Calculated properties

LiAgPtF6 (space group P-31c); r2SCAN shifted to the HSE06 gap; ordinary refractive index at 589 nm 1.81; refractive index along the c axis at 589 nm 1.84
Pt9Rh2Fe (space group P4/mmm, No. 123); r²SCAN; magnetic moment per atom 0.00 μB/atom
NpLi2NaBr6 (space group R3, No. 146); r2SCAN+U; magnetic moment per atom 0.40 μB/atom
Mg2Ag2Ga (space group Cmc21); r²SCAN; PDOS(EF) of silver 4d orbitals per eV per atom of Ag 0.036; PDOS(EF) of gallium 4s orbitals per eV per atom of Ga 0.061; PDOS(EF) of gallium 4p orbitals per eV per atom of Ga 0.47
Zn2AgMg8 (space group C2/m, No. 12); r²SCAN; unscreened intraband plasma energy 6.18 eV; minimum unscreened plasma energy over polarizations 5.82 eV; lowest plasmon energy 10.99 eV; Q_LSP (−ε′/ε″) at 633 nm 1.5; solar absorptance αs (opaque) 18 %; T_lum (film thickness 10 nm) 17 %
AuRb4OBr (space group I4mm, No. 107); HSE06; theoretical band-gap energy 1.52 eV
Pd15HfMg4 (space group P4/mmm, No. 123); r²SCAN; PDOS(EF) of hafnium 5d orbitals per eV per atom of Hf 0.48; PDOS(EF) of palladium 4d orbitals per eV per atom of Pd 0.82
VCu2Rb2Te4 (space group C222, No. 21); r2SCAN+rVV10; nearest-neighbour V–Te distance 2.58 Å; nearest-neighbour Cu–Te distance 2.59 Å; nearest-neighbour Rb–Te distance 3.73 Å
CaSc3B4O12 (space group R32, No. 155); r²SCAN; K0 141 GPa
SnMn5O12 (space group C2/m, No. 12); r2SCAN+U+rVV10; mean atoms-in-molecules (AIM) charge on Mn 1.99 e; mean atoms-in-molecules (AIM) charge on Sn 2.55 e; mean atoms-in-molecules (AIM) charge on O -1.04 e
AlCuTeS (space group Cc, No. 9); r2SCAN shifted to the HSE06 gap; static refractive index n(0) 2.64; clamped-ion dielectric permittivity ε(∞) 6.98; n at 589 nm 2.86; birefringence in the long-wavelength limit 0.030; birefringence Δn at 589 nm 0.027; direct optical absorption onset E_onset at 1 μm⁻¹ 2.73 eV
Rb2Cu2CrS4 (space group P42/mcm); r²SCAN; mean atoms-in-molecules (AIM) charge on Rb 0.82 e; mean atoms-in-molecules (AIM) charge on Cu 0.52 e; mean atoms-in-molecules (AIM) charge on Cr 1.30 e; mean atoms-in-molecules (AIM) charge on S -1.00 e
C14H20BN (space group P21/m, No. 11); r2SCAN+rVV10; ΔHf -0.11 eV atom⁻¹
BaPd2Sn (space group Pmmn); r²SCAN; DOS at the Fermi level (SOC included) 0.63 per eV per atom
Ag2MgLa (space group Amm2, No. 38); r²SCAN; unscreened intraband plasma energy 4.17 eV; minimum unscreened plasma energy over polarizations 2.85 eV; lowest plasmon energy 10.08 eV; Q_LSP (−ε′/ε″) at 633 nm 0.70; solar absorptance αs (opaque) 35 %; T_lum (film thickness 10 nm) 35 %
Ru4VNb3 (space group P4/mmm, No. 123); r²SCAN; plasma frequency 4.95 eV; RMS Fermi velocity 4.01 ×10⁵ m/s; interconnect figure of merit ρλ 9.11 ×10⁻¹⁶ Ω m²; lowest plasma frequency ωp 3.36 eV; largest principal value of ωp 5.58 eV; figure of merit ρλ along the optimal transport axis 7.36 ×10⁻¹⁶ Ω m²
CaAsP (space group Pm, No. 6); HSE06; theoretical band-gap energy 0.07 eV
Ir3Rh7 (space group C2/m, No. 12); r²SCAN; PDOS(EF) of rhodium 4d orbitals per eV per atom of Rh 1.08; PDOS(EF) of iridium 5d orbitals per eV per atom of Ir 1.06
Cs2NaAcI6 (space group Fm-3m); r2SCAN+rVV10; highest-frequency I NQR line 31.0 MHz
Bi2Sn4In5 (space group C2/m, No. 12); r²SCAN; CIE L* 95; a* (CIELAB colour) 0.00; b* coordinate in CIELAB colour space 1; C* (CIELAB color) 1
NbCaSbO6 (space group P-31c, No. 163); r²SCAN; r2SCAN band gap without spin-orbit coupling 3.36 eV
SnAu2BaSe3S (space group P1, No. 1); r2SCAN+rVV10; stiffness matrix element C44 14.8 GPa; stiffness matrix element C55 17.1 GPa; stiffness matrix element C66 7.4 GPa; stiffness matrix element C14 1.5 GPa; stiffness matrix element C15 7.3 GPa; stiffness matrix element C16 -2.6 GPa
BiAgOS (space group Pcca, No. 54); r²SCAN; energy above the convex hull 0.0 meV/atom; cohesive energy per atom 3.46 eV atom⁻¹; ρ 8.35 g/cm3; DFT+SOC formation energy -0.604 eV atom⁻¹
RuScSr2O6 (space group Fm-3m, No. 225); HSE06; theoretical band-gap energy 1.90 eV